First-principles data

Crystal & Symmetry & Method & Remark & Maximum zone-center phonon frequency (no LO-TO splitting) [cm^-1] \\
\hline
CdBe4S2Se3 & R3m & PBEsol & without LO-TO splitting & 630 \\